Within r2SCAN, a (101̄2)-oriented surface of trigonal Ba₄Nb₂O₉ (barium niobium oxide) [P321] is found to have a surface energy σ of 0.8 J/m2. Within r2SCAN, a (251)-oriented surface of orthorhombic Nb₆Si₅ (niobium silicide) [Ibam] is found to have a surface energy σ of 2.2 J/m2. A (101̄)-oriented surface of Magnéli phase V₅O₉ [P1̄] was studied in r²SCAN+U, where its surface energy σ equals 1.0 J/m2. Within r2SCAN, a (0001)-oriented surface of hexagonal intermetallic SrNi₂Al₉ [P6/mmm] (without spin polarization) is found to have a surface energy σ of 1.1 J/m2. Within r2SCAN, a (101̄4)-oriented surface of ilmenite-type magnesium titanate is found to have a surface energy σ of 1.2 J/m2. A (210)-oriented surface of orthorhombic strontium bromide iodide (SrIBr) [Pnma] was studied in r²SCAN+rVV10 (remark: perhaps lowered by a distortion), where its surface energy σ equals 0.3 J/m2. Within r2SCAN, a (110)-oriented surface of monoclinic Sr₂F₅ (strontium fluoride) [C2/m] is found to have a surface energy σ of 0.6 J/m2. A (312)-oriented surface of tetragonal ditantalum boride (Ta₂B) [I4/mcm] was studied in r2SCAN, where its surface energy σ equals 3.4 J/m2. A (0001)-oriented surface of hexagonal ordered Hf₀.₂₅Zr₀.₇₅ [P6₃/mmc] was studied in r2SCAN, where its surface energy σ equals 1.8 J/m2. Within r2SCAN, the (10-10) surface of MnAl6Si2 [P-62m] is found to have a surface energy σ of 0.8 J/m2. Within r2SCAN, a (112)-oriented surface of orthorhombic intermetallic Mg₂Cu [Fddd] is found to have a surface energy σ of 1.1 J/m2. A (101̄3)-oriented surface of hexagonal intermetallic Sr₂ZnSn₃ [P6₃/mmc] was studied in r2SCAN, where its surface energy σ equals 0.7 J/m2.